{"compound": "3R-molybdenum disulfide", "system": "temperature: 600 K", "method": "r2SCAN+rVV10", "frequency below which heat is carried (50%) [cm-1]": 114, "frequency below which heat is carried (90%) [cm-1]": 173}
{"compound": "LiAlO2", "space_group": "I41/amd", "method": "DFT-r2SCAN", "highest polar longitudinal frequency [cm-1]": 860}
{"compound": "BaZn3(BO3)2F2", "space_group": "P-3", "system": "at 600 K", "method": "DFT-r2SCAN", "median free path (heat carriers) [nm]": 5.7, "median speed (heat carriers) [km/s]": 2.4, "median lifetime (heat carriers) [ps]": 2.2}
{"compound": "Ca2Pd3O8", "space_group": "C2/m, #12", "method": "DFT-r2SCAN", "electron Frohlich coupling": 1.62, "electron polaron binding [meV]": 99, "electron polaron mass [m_e]": 2.8, "mean longitudinal polar phonon [meV]": 60}
{"compound": "CoSb2O6 (cobalt antimonate)", "space_group": "P-31m, #162", "method": "r2SCAN+U and HSE06", "static dielectric constant": 10}
{"compound": "monoclinic barium bismuthate", "space_group": "C2/m, #12", "method": "r2SCAN + spin-orbit coupling", "remark": "The undoped crystal's own electrons and holes change the coefficient by 10 μV/K or more up to 10¹⁸ per cm³ at 300 K, up to 10²⁰ at 600 K and up to 10²⁰ at 900 K, and the second set's often at heavier doping and lower temperature too. Those values, of which some even have their sign reversed, hang on the gap, and on giving electrons and holes the same relaxation time. r2SCAN usually makes a gap too narrow. HSE06 gives these bands a gap of 0.59 eV", "undoped conductivity over relaxation time (third, 300 K) [×10¹⁸ per Ω m s]": 0.036, "undoped conductivity over relaxation time (third, 600 K) [×10¹⁸ per Ω m s]": 0.95, "undoped conductivity over relaxation time (third, 900 K) [×10¹⁸ per Ω m s]": 3.6}
{"compound": "CaAuAl", "space_group": "Pnma, #62", "method": "PBEsol + spin-orbit coupling", "resistivity at 300 K [μΩ cm]": 26}
{"compound": "Mg6HfS8", "space_group": "Fm-3m, #225", "method": "DFT-r2SCAN", "remark": "without LO-TO splitting", "highest zone-center phonon [cm-1]": 362}